Computed values

r2SCAN meta-GGA predicts that Si3Se4 (Pbam) (+1.6% strain along [010], no Poisson relaxation) (remark: doubtful: a control may not isolate what it is meant to, or may not be quite as described; without LO-TO splitting) has a top optical phonon of 382 cm⁻¹. N12 gives fcc Au (biaxial ε∥ = +1.5%, (111) plane) a resistivity times mean free path, ρλ (in the basal plane) of 8.594 10⁻¹⁶ Ω m², a resistivity times mean free path, ρλ (along c) of 8.484 10⁻¹⁶ Ω m² and a mean in-plane stress, positive in tension of 1.822 GPa. LDA (VWN) predicts that Sr5MgO6 (C2/m) (+3% biaxial strain in the (100) plane, other dimensions held) has a calculated band gap of 3.0 eV. GGA-PBEsol predicts that SnO2 (C2/m) has a lowest optical phonon at the zone centre (negative if imaginary) of 113.7 cm⁻¹. r2SCAN meta-GGA predicts that Ca2LaTaO6 (R-3) (at 10 GPa) (remark: without LO-TO splitting) has a top optical phonon of 818 cm⁻¹. r2SCAN meta-GGA predicts that Ta8MnMo (P-1) has a lowest optical phonon at the zone centre (negative if imaginary) of 107.8 cm⁻¹. MACE-MPA-0 (machine-learned potential) gives ZnSiN2 (P3m1) (+1.5% uniaxial strain along [11-20], other dimensions held) an energy relative to the unstrained cell of 2.129 meV/atom and a uniaxial stress, positive in tension of 4.117 GPa. r2SCAN+D3(BJ) gives TiSnS4 (P3m1) (-2% biaxial strain in the (0001) plane) (remark: without LO-TO splitting) a top optical phonon of 396 cm⁻¹. r2SCAN meta-GGA predicts that K2AuH5 (I4mm) has a mean electron mass of 0.73 electron masses. PBEsol+DMFT gives D022 VPt3 (I4/mmm) (+3% biaxial strain in the (100) plane) a largest lasting moment of a d shell in the paramagnet of 0.685 μB, a largest instantaneous moment of a d shell of 1.994 μB and a mass enhancement of the quasiparticles of 1.428. r2SCAN+rVV10 predicts that epsilon-InSe (+1% [11-20] uniaxial strain) has a volume of 30 Å³ per atom. PET-MAD-S 1.6 (machine-learned potential) gives Al5Sb3Te3 (Pmm2) a shear modulus (Hill average) of 21.06 GPa, a Young's modulus (Hill average) of 53.00 GPa, a Poisson's ratio (Hill average) of 0.258, a longitudinal speed of sound in a polycrystal of 3.881 km/s, a transverse speed of sound in a polycrystal of 2.215 km/s and an elastic Debye temperature of 233.2 K.